DFT results

When CaNi2Si2 (I4/mmm) is calculated with r2SCAN, the ⟨q_Bader⟩(Ca) is 1.38 e, the ⟨q_Bader⟩(Ni) is -0.56 e and the ⟨q_Bader⟩(Si) is -0.14 e.
When Hf3MgPd4 (P4/mmm) is calculated with r2SCAN, the bulk modulus K is 141 GPa.